Ca<sub>2</sub>Ag<sub>2</sub>Ga [C2/m] by r²SCAN → average volume per atom 24.3 Å^3/atom